DFT results

r2SCAN+rVV10 gives an unsupported 8-cation-layer ZrO2 (100) slab cleaved from the tetragonal P42/nmc phase (top and bottom surfaces each with 1 × (3 O removed, 2 N put in their place) per 37 Å² in-plane cell, indices in the 3.6 × 3.6 × 5.2 Å basis) (remark: not checked against measurements; it may have no barrier to the lower form; only metastable) a mean bond length of N bound to 4 cations (inside the film) of 2.16 Å and a mean Bader charge of N bound to 4 cations (inside the film) of -1.68 e.

r2SCAN+rVV10 gives an unsupported 5-cation-layer HfO2 (101) slab cleaved from the tetragonal P42/nmc phase (top and bottom surfaces each with 1 × (3 O removed, 2 N put in their place) per 45 Å² in-plane cell, indices in the 3.6 × 3.6 × 5.2 Å basis) (remark: not checked against measurements; it may have no barrier to the lower form; only metastable) a mean bond length of N bound to 4 cations (inside the film) of 2.17 Å and a mean Bader charge of N bound to 4 cations (inside the film) of -1.70 e.

r2SCAN+rVV10 predicts that a vacuum-separated Hf0.5Zr0.5O2 (001) slab containing 6 cation layers and constructed from the monoclinic structure (space group P21/c) (ordering: alternating Hf/Zr planes, surface substitution: O → NH, 2 per face per cell, cell area: 27 Å²) (remark: not checked against measurements) has a mean bond length of N bound to 4 cations (inside the film) of 2.12 Å and a mean Bader charge of N bound to 4 cations (inside the film) of -1.67 e.